Calculated properties

rutile GeO2 (P42/mnm, no. 136), N_O–N_O center, C1-symmetric defect with net charge -1 / DFT (r2SCAN) / average distance to 3 neighbouring Ge atoms from the defect N whose closest Ge is nearer 1.846 Å / average N–Ge bond length (3 bonds) for the defect N atom farther from its nearest Ge 1.885 Å / net integrated spin magnetization 1 μ_B